{"formula": "Mg3TiB8", "sg": "P6/mmm, hexagonal", "xc": "r²SCAN", "remark": "doubtful: it includes the strain energy of another functional's geometry", "alloy formation enthalpy from the P6/mmm parent compounds MgB2 and TiB2 [meV per atom]": 51.25}